DFT results

| crystal | symmetry | method | electrons per atom (filled shells, Sc 3d) | band centre from the Fermi level (filled shells, Sc 3d) [eV] | electrons per atom (filled shells, Cu 3d) | band centre from the Fermi level (filled shells, Cu 3d) [eV] | electrons per atom (filled shells, Zn 3d) | band centre from the Fermi level (filled shells, Zn 3d) [eV] |
|---|---|---|---|---|---|---|---|---|
| Sc4CuZn2Al | R-3m, #166 | DFT (r2SCAN) | 2.0 | -1.68 | 9.7 | -3.29 | 9.9 | -7.30 |